Q: What does r²SCAN give for the (101) surface of La10S19 (P42/n) (ending in half a plane of S over LaS, from the bulk band edges)?
A: The ionization potential is 4.93 eV.